At the r2SCAN+rVV10 level, the reaction O-H* + TiBr4 → O-TiBr3* + HBr on model SiOCH: methylated a-SiO2, 2.8 Si-CH3 nm⁻², 1.4 OH nm⁻² (supercell area of 1.45 nm²) (remark: one patch of a glass that a learned potential made; the slab may have a lower form) shows a Bader charge of the reacting O atom at the transition state of -1.42 e, a Bader charge of the reacting H atom at the transition state of 0.45 e, a Bader charge of the reacting Ti atom at the transition state of 1.98 e and a Bader charge of the reacting Br atom at the transition state of -0.48 e.